- ferroelectric orthorhombic HfO₂, Sc–H complex (Sc_{Hf}–Hᵢ): HSE06 net spin moment at charge +1 1 Bohr magnetons, net spin moment at charge 0 0 Bohr magnetons, net spin moment at charge -2 0 Bohr magnetons
- ZB GaAs, Be–vacancy complex (Be_{Ga}–V_{As}): HSE06 (remark: the host may rearrange around Be_Ga–v_As(-2)) net spin moment at charge -2 0 Bohr magnetons
- InGaZnO₄ (P2/m, No. 10), Zn–vacancy complex (Zn_{Ga}–V_{In}), compositionally ordered alloy: HSE06 (remark: Zn_Ga–v_In(+1) can rearrange into a lower defect; the host may rearrange around Zn_Ga–v_In(+1); a lower state of Zn_Ga–v_In(+1) may be missing; Zn_Ga–v_In can rearrange into a lower defect) net spin moment at charge +1 3 Bohr magnetons
- 4H-SiC, Ga–Si complex (Ga_{Si}–Si_{C}): HSE06 (remark: Ga_Si–Si_C(+5) can rearrange into a lower defect; Ga_Si–Si_C(+5) may not be converged; Ga_Si–Si_C can rearrange into a lower defect) net spin moment at charge +5 0 Bohr magnetons
- cuprite (Cu₂O), Mg–vacancy complex (Mg_{Cu}–V_{O}): HSE06 net spin moment at charge -1 0 Bohr magnetons
- wurtzite GaN (P63mc), Li on Ga's site next to Zn on Ga's site: HSE06 (remark: the host may rearrange around Li_Ga–Zn_Ga(+1); a lower state of Li_Ga–Zn_Ga(+1) may be missing) net spin moment at charge +1 2 Bohr magnetons
- baddeleyite (ZrO₂), La–Y complex (La_{Zr}–Y_{Zr}): HSE06 (remark: the host may rearrange around La_Zr–Y_Zr(+2)) net spin moment at charge +2 2 Bohr magnetons
- monoclinic Ga₂O₃, C–Si complex (C_{O}–Si_{Ga}): HSE06 (remark: C_O–Si_Ga(+5) may not be converged) net spin moment at charge +5 0 Bohr magnetons